PBE predicts that Gd3GaS6 (P21/c) has a density ρ of 5.40 g/cc, an E_compound − E_competing phases of 110 meV atom⁻¹ and a cohesion energy of 4.85 eV atom⁻¹.
r²SCAN+rVV10 predicts that Rb3AgAu2Bi2 (C2/m) has a modulus of rigidity (G) of 10 GPa and a modulus of elasticity in tension of 25 GPa.